First-principles data

According to PBEsol, RbBaAs (P-62m, no. 189) has a lowest zone-centre optic mode frequency (negative when imaginary) of -33.62 cm^-1.

At the HSE06 level, AgCu2SbSe4 (I-42m) shows a lowest zone-centre optic mode frequency (negative when imaginary) of 33.03 cm^-1.

According to MACE-MPA-0 (machine-learned potential), KIrSe2 (R-3m) has a lowest zone-centre optic mode frequency (negative when imaginary) of 97.47 cm^-1.

According to PET-OMat-S (machine-learned potential), VFeGa (I4mm, no. 107) has a lowest zone-centre optic mode frequency (negative when imaginary) of 196.0 cm^-1.

According to PET-MAD-S 1.6 (machine-learned potential), BaSrSeTe (R3m) has a lowest zone-centre optic mode frequency (negative when imaginary) of 80.13 cm^-1.

At the SevenNet-0+D3(BJ) (machine-learned potential) level, CClN (R3m) shows a lowest zone-centre optic mode frequency (negative when imaginary) of 97.55 cm^-1.

At the PET-MAD-S 1.6 (machine-learned potential) level, CuGeNS (R3m, no. 160) shows a lowest zone-centre optic mode frequency (negative when imaginary) of -101.0 cm^-1.

At the MACE-MPA-0 (machine-learned potential) level, RhCu5Ir3 (Imm2, no. 44) shows a lowest zone-centre optic mode frequency (negative when imaginary) of 87.86 cm^-1.

At the PBEsol level, V3Pb (Cmcm) shows a lowest zone-centre optic mode frequency (negative when imaginary) of 72.88 cm^-1.

At the PET-OMAD-S (machine-learned potential) level, Ti2Al3InN6 (P1, no. 1) shows a lowest zone-centre optic mode frequency (negative when imaginary) of 124.5 cm^-1.

At the LDA level, Y3Tl (Pm-3m, no. 221) ((111)-plane biaxial strain: -0.75%) shows a lowest zone-centre optic mode frequency (negative when imaginary) of 87.26 cm^-1.

According to PET-OMat-S (machine-learned potential), Y2CoReCSi2 (Cm, no. 8) has a lowest zone-centre optic mode frequency (negative when imaginary) of 124.3 cm^-1.

According to PBEsol, LiF2H (R-3m, no. 166) has a lowest zone-centre optic mode frequency (negative when imaginary) of 158.9 cm^-1, a one-third of the trace of the high-frequency dielectric tensor of 1.941, a zero-frequency electronic refractive index (directional average) of 1.393 and an optical anisotropy Δn (ne − no) of 0.099. When it is measured, the refractive index is 1.408 (at 589 nm, greatest principal value).

According to PBEsol, VTaS4 (P2/c, no. 13) has a lowest zone-centre optic mode frequency (negative when imaginary) of 57.04 cm^-1.

According to BEEF-vdW, Pt2RhAl3 (P4/mmm, no. 123) has a lowest zone-centre optic mode frequency (negative when imaginary) of 48.13 cm^-1.

At the MACE-MPA-0 (machine-learned potential) level, RbAsI4O12 (C2, no. 5) shows a lowest zone-centre optic mode frequency (negative when imaginary) of 26.07 cm^-1.

According to LDA, VPd3 (P63/mmc) has a lowest zone-centre optic mode frequency (negative when imaginary) of 68.64 cm^-1.

According to MACE-MPA-0 (machine-learned potential), Ba2AlPbS6 (P4/mmm) has a lowest zone-centre optic mode frequency (negative when imaginary) of -84.13 cm^-1.

According to PBEsol, Y4Au2ZnGa (R-3m, no. 166) has a lowest zone-centre optic mode frequency (negative when imaginary) of 38.73 cm^-1.

According to PET-OMat-S (machine-learned potential), NbCu2Al (Fm-3m) has a lowest zone-centre optic mode frequency (negative when imaginary) of 152.1 cm^-1.

According to PET-OMat-S (machine-learned potential), V8FeCoZn2 (I4/mmm, no. 139) has a lowest zone-centre optic mode frequency (negative when imaginary) of 57.14 cm^-1.

At the r2SCAN level, Ni2CuAl (P4/mmm, no. 123) shows a lowest zone-centre optic mode frequency (negative when imaginary) of 184.7 cm^-1.

According to PET-OMat-S (machine-learned potential), Li3MgPt4Zn4 (Cm, no. 8) has a lowest zone-centre optic mode frequency (negative when imaginary) of 61.89 cm^-1.

According to SevenNet-0+D3(BJ) (machine-learned potential), NaLaHf2O6 (R3) has a lowest zone-centre optic mode frequency (negative when imaginary) of 31.32 cm^-1.